Computed values

[HISS] Ga2O3 (Pbcn), (100) surface, 11.0 Å film (remark: doubtful: it includes the strain energy of another functional's geometry): surface energy = 1.29 J/m²
[vdW-DF3-opt1] AlLa9Sn2 (P4/mmm, No. 123), As_Sn, 1 out of 4: density of states within about 0.4 eV of the Fermi level = 1.228 states/eV per atom
[r²SCAN] Hf3Ti3C2N4 (P3m1), W substituting for Hf (site 3 of 3), 1 in 12: lattice constant a = 3.128 Å, lattice constant c = 15.26 Å, mean distance from the doped site to its 6 nearest neighbours = 2.210 Å, change in volume per atom = -0.665 %
[rVV10] FI2KSn (P21/m, No. 11) (remark: doubtful): mean electron mass = 0.64 electron masses
[rVV10] SbScSe3 (P21/m, No. 11): bulk modulus = 35 GPa
[HSE] CuIrRhSi (F-43m, No. 216), V_Cu^0, calculated in a cell of 32 atoms (remark: doubtful: the average over energy may be far from the value at the Fermi level itself, and can even change the other way): density of states within about 0.4 eV of the Fermi level = 0.268 states/eV per atom
[OFR2] LaIrSb (P31m), neutral Sb-on-Ir antisite (next to 6 La and 3 Sb), 27-atom cell: density of states within about 0.4 eV of the Fermi level = 0.476 states/eV per atom
[r²SCAN] MgAc2O4 (I4/mmm), P substituting for O (next to 2 Mg), 1 in 20: net spin moment of the cell = 1 μB, largest spin moment on one atom = 0.397 μB